First-principles data

## N vacancy near the interface of SiO₂ on the polar faces of GaN, 1.3 Å into the GaN from interface 1, the Ga face, (0001), of GaN against SiO2
HISS results
remark: one site in one model; the defect moves or rebonds away from this site; includes a wider rearrangement of the stack; an unsure charge correction; the same calculation in HSE06 missed its lab check
thermodynamic charge transition level ε(+3/+1) referenced to the GaN valence band maximum: 2.49 eV